Simulation summary

1. HfMg in P4/nmm, on the lattice of HfCd: DFT (r2SCAN) average distance from each atom to its closest neighbor 3.035 Å, mean bond length between the Mg site and its 12 nearest neighbours 3.133 Å
2. ordered Si0.5Ge0.5 in P63mc, +1% biaxial strain in the (10-10) plane, other dimensions held: hybrid DFT (HSE06) average distance from each atom to its closest neighbor 2.411 Å, shortest center-to-vertex distance in the Ge coordination polyhedron 2.410 Å, maximum distance from Ge to its first-shell neighbors 2.441 Å
3. Ca3AlO in Pm-3m, +0.5% uniaxial strain along [110]: DFT (r2SCAN) average distance from each atom to its closest neighbor 2.612 Å
4. TiW in Fd-3m, on the lattice of VW: DFT (r2SCAN) average distance from each atom to its closest neighbor 2.665 Å, mean bond length between the Ti site and its 8 nearest neighbours 2.665 Å
5. Rb2TaNbO6 in Imm2, on the lattice of K2TaNbO6: DFT (r2SCAN) average distance from each atom to its closest neighbor 2.100 Å, mean bond length between the Rb site and its 12 nearest neighbours 2.832 Å
6. CdSnF6 in Fm-3m, on the lattice of CaSnF6: DFT (r2SCAN) average distance from each atom to its closest neighbor 2.009 Å, mean bond length between the Cd site and its 6 nearest neighbours 2.237 Å
7. chalcopyrite MgSiP2 in I-42d, +2.25% shear strain between [100] and [001]: DFT (r2SCAN) average distance from each atom to its closest neighbor 2.321 Å, shortest center-to-vertex distance in the Si coordination polyhedron 2.246 Å, maximum distance from Si to its first-shell neighbors 2.261 Å
8. TiTeSe2S2 in P-1, +3.6% biaxial strain in the (100) plane, other dimensions held: r²SCAN+D3(BJ) average distance from each atom to its closest neighbor 2.542 Å, shortest center-to-vertex distance in the S coordination polyhedron 2.454 Å, maximum distance from S to its first-shell neighbors 2.665 Å
9. 1T-PtTe2, +1% uniaxial strain along [11-20], other dimensions held: DFT (r2SCAN) average distance from each atom to its closest neighbor 2.707 Å, shortest center-to-vertex distance in the Pt coordination polyhedron 2.707 Å, maximum distance from Pt to its first-shell neighbors 2.715 Å
10. B2PAs in P-4m2, -3.6% uniaxial strain along [100], other dimensions held: DFT (r2SCAN) average distance from each atom to its closest neighbor 1.968 Å, shortest center-to-vertex distance in the B coordination polyhedron 1.941 Å, maximum distance from B to its first-shell neighbors 2.043 Å
11. La3AlC in Pm-3m, on the lattice of La3AlO: DFT (r2SCAN) average distance from each atom to its closest neighbor 2.728 Å, mean bond length between the C site and its 6 nearest neighbours 2.519 Å
12. NiCuPb2 in P-3m1, on the lattice of NiCuSb2: DFT (r2SCAN) average distance from each atom to its closest neighbor 2.599 Å, mean bond length between the Pb site and its 6 nearest neighbours 2.671 Å
13. HfNiSi4 in R-3m, on the lattice of TiNiSi4: DFT (r2SCAN) average distance from each atom to its closest neighbor 2.317 Å, mean bond length between the Hf site and its 8 nearest neighbours 2.678 Å
14. K2MgH3F in Immm, +2% biaxial strain in the (001) plane, other dimensions held: DFT (r2SCAN) average distance from each atom to its closest neighbor 2.232 Å, shortest center-to-vertex distance in the K coordination polyhedron 2.782 Å, maximum distance from K to its first-shell neighbors 2.901 Å
15. BeCdSe2 in Cm, -2.25% biaxial strain in the (010) plane, other dimensions held: DFT (r2SCAN) average distance from each atom to its closest neighbor 2.304 Å, shortest center-to-vertex distance in the Cd coordination polyhedron 2.590 Å, maximum distance from Cd to its first-shell neighbors 2.606 Å
16. Ca2SiAl in Cmcm, on the lattice of Ca2GaAl: DFT (r2SCAN) average distance from each atom to its closest neighbor 2.920 Å, mean bond length between the Si site and its 2 nearest neighbours 2.717 Å
17. Sr2MgAlIn2 in Cm, +2.25% uniaxial strain along [010], other dimensions held: DFT (r2SCAN) average distance from each atom to its closest neighbor 3.082 Å, shortest center-to-vertex distance in the Sr coordination polyhedron 3.440 Å, maximum distance from Sr to its first-shell neighbors 4.351 Å
18. LuInSe2 in R3m, +1% biaxial strain in the (0001) plane, other dimensions held: hybrid DFT (HSE06) average distance from each atom to its closest neighbor 2.948 Å, shortest center-to-vertex distance in the In coordination polyhedron 3.285 Å, maximum distance from In to its first-shell neighbors 3.390 Å
19. Bi2CrAlO6 in R3, on the lattice of Bi2CrGaO6: hybrid DFT (HSE06) average distance from each atom to its closest neighbor 1.994 Å, mean bond length between the Al site and its 6 nearest neighbours 1.953 Å
20. MgZnO2 in P3m1, +4.5% uniaxial strain along [0001], other dimensions held: DFT (r2SCAN) average distance from each atom to its closest neighbor 1.997 Å, shortest center-to-vertex distance in the Zn coordination polyhedron 2.010 Å, maximum distance from Zn to its first-shell neighbors 2.014 Å
21. Hf2TiS5Se in Cm, +4.5% uniaxial strain along [100], other dimensions held: r²SCAN+D3(BJ) average distance from each atom to its closest neighbor 2.501 Å, shortest center-to-vertex distance in the Se coordination polyhedron 2.585 Å, maximum distance from Se to its first-shell neighbors 2.659 Å
22. Mg3BN3 in P63/mmc, +1% biaxial strain in the (11-20) plane, other dimensions held: hybrid DFT (HSE06) average distance from each atom to its closest neighbor 1.747 Å, shortest center-to-vertex distance in the Mg coordination polyhedron 2.048 Å, maximum distance from Mg to its first-shell neighbors 2.152 Å
23. Fe5Al4Si in P4/mmm, +3% biaxial strain in the (110) plane, other dimensions held: DFT (PBEsol) average distance from each atom to its closest neighbor 2.452 Å, shortest center-to-vertex distance in the Fe coordination polyhedron 2.382 Å, maximum distance from Fe to its first-shell neighbors 3.011 Å
24. BaMgSe2 in Cmcm, on the lattice of BaMgS2: hybrid DFT (HSE06) average distance from each atom to its closest neighbor 2.639 Å, mean bond length between the Se site and its 2 nearest neighbours 2.471 Å